Q: What does r2SCAN+rVV10 give for Sb2TeSe2(01-15) surface (R-3m) (top layer Se, then Sb2Te)?
A: The tensile surface stress averaged over directions is 0.0 N/m.

Task: estimate the r²SCAN result for YPt5Al2(101) surface (I4/mmm) (top layer half a layer of Y, then Pt).
Answer: tensile surface stress averaged over directions 3.6 N/m

Task: estimate the r²SCAN result for Fe3GaGe2(10-10) surface (P6/mmm) (top layer half a layer of FeGa, then Ge).
Answer: tensile surface stress averaged over directions 0.5 N/m

Q: What does r²SCAN give for SrNb2O3(PO4)2(0001) surface (R-3m) (top layer half a layer of Sr, then O)?
A: The tensile surface stress averaged over directions is -0.2 N/m.

Q: What does r²SCAN give for the (110) surface of CaAu5 (F-43m) (ending in half a plane of Au over CaAu3)?
A: The tensile surface stress averaged over directions is 1.7 N/m.

Task: estimate the r²SCAN result for ScRh3Si7(10-11) surface (R-3c) (top layer half a layer of RhSi, then Si, Si, RhSi and Sc).
Answer: tensile surface stress averaged over directions 0.9 N/m

Task: estimate the r2SCAN+U result for Sr2Mn2O5(010) surface (Pbam) (top layer O, then Sr).
Answer: tensile surface stress averaged over directions -0.6 N/m

Q: What does r²SCAN give for CaNi2As2(103) surface (I4/mmm) (top layer Ni, then As)?
A: The tensile surface stress averaged over directions is 1.3 N/m.

Q: What does r²SCAN give for the (100) surface of DySe (Fm-3m) (ending in DySe over DySe)?
A: The tensile surface stress averaged over directions is 2.5 N/m.

Task: estimate the r²SCAN result for orthorhombic LaTiO3(001) surface (top layer 2 O, then O).
Answer: tensile surface stress averaged over directions 2.6 N/m

Q: What does r²SCAN give for YCu4Au(100) surface (F-43m) (top layer half a layer of Au, then 2 Cu)?
A: The tensile surface stress averaged over directions is 0.8 N/m.

Q: What does r²SCAN give for Ba2ErCu4O8(110) surface (Cmmm) (top layer CuO, then O)?
A: The tensile surface stress averaged over directions is 2.5 N/m.

Q: What does r²SCAN give for the (10-11) surface of Y5In3 (P63/mcm) (ending in Y over In)?
A: The tensile surface stress averaged over directions is 0.2 N/m.

Task: estimate the r²SCAN result for the (01-12) surface of LaMo6Se8 (R-3) (ending in half a plane of Se over Mo).
Answer: tensile surface stress averaged over directions 0.9 N/m

Task: estimate the r²SCAN result for ZrMoN2(101) surface (Pnma) (top layer Zr, then N).
Answer: tensile surface stress averaged over directions 2.0 N/m

Task: estimate the r²SCAN result for the (100) surface of NbSiAs (P4/nmm) (ending in NbSiAs over NbSiAs).
Answer: tensile surface stress averaged over directions 0.9 N/m